{"formula": "HfZrSn2S8", "sg": "Pm", "case": "-1% biaxial strain in the (001) plane", "xc": "r²SCAN+D3(BJ)", "theoretical E_gap [eV]": 1.10}
{"formula": "monoclinic In₂Ga₃AlSb₆", "sg": "Cm", "case": "shear strain of +1.2% between the [010] and [100] directions", "xc": "r2SCAN", "remark": "doubtful: so small a gap may close between the k-points", "theoretical E_gap [eV]": 0.02}
{"formula": "rhombohedral ordered CdS₀.₈Te₀.₂", "sg": "R3m", "xc": "PBE+D3(BJ)", "theoretical E_gap [eV]": 0.00, "experiment": "CdS0.8Te0.2 (alloy): optical gap 2.0 eV (film, direct allowed transition, Tauc plot)"}
{"formula": "monoclinic Sn₂PtS₅Se", "sg": "Cm", "case": "+1% (100) biaxial strain", "xc": "HSE06@PBE", "theoretical E_gap [eV]": 1.46}